Simulation summary

* unsupported (011) nanosheet comprising 8 cationic layers of orthorhombic Pca21-Hf0.5Zr0.5O2, polar axis along c, alternating Hf/Zr layers, 3 F⁻ added to the positive face and 3 F substituted for O on the negative face per 1×2 cell (75 Å²): one-shot HSE06 on r²SCAN+rVV10 orbitals and geometries (remark: not checked against measurements; the k-mesh can miss a band edge) bulk-based EA of the positively polarized surface 2.11 eV, electron affinity (EA) based on the bulk conduction band edge, on the face with negative polarisation charge 2.11 eV
* a free-standing (111) film of 4 cation layers cut from cubic (Fm-3m) HfO2, bare, held to its symmetry: one-shot HSE06 on r²SCAN+rVV10 orbitals and geometries (remark: not checked against measurements; keeps its phase only while its symmetry is held; the k-mesh can miss a band edge) electron affinity (EA) based on the bulk conduction band edge, averaged over the top and bottom surfaces 2.41 eV
* a free-standing (111) film of 5 cation layers cut from polar orthorhombic (Pca21) ZrO2, polar axis c, in-plane lattice relaxed, with areas as cut, with 1 × (OH⁻ added on the positive face and H⁺ added on the negative face) per 46 Å² cell: one-shot HSE06 on r²SCAN+rVV10 orbitals and geometries (remark: not checked against measurements; sensitive to the arrangement of H; the k-mesh can miss a band edge) bulk-based EA of the positively polarized surface 1.63 eV, electron affinity (EA) based on the bulk conduction band edge, on the face with negative polarisation charge 1.67 eV